Simulation summary

Crystal	Space group	Case	Theory	Remark	Drude plasma energy (mean over directions) [eV]
ZrHfC	Pmn2₁, no. 31	lattice parameters set to HfTiC values	DFT (PBEsol)	doubtful: two programs disagree under PBEsol	4.580